## thermally activated molybdenum ALD on (110)-oriented Mo with (η5-C5H5)Mo(CO)3H in the first half-cycle and O2 in the second, doses: 10 Pa for 2 s then 100 Pa for 10 s, with 5 s purges
a mean-field microkinetic model on optB88-vdW//rev-vdW-DF2 (worse than guessing on published processes) results
remark: this model missed its lab check; the model has no sink for the precursor's carbon, so any that stays limits growth; saturation is unsure, as dense layers rebuild the surface; self-limited growth, with solid MoO2 favoured
net Mo growth per cycle (300 °C): 5.6 atoms/nm²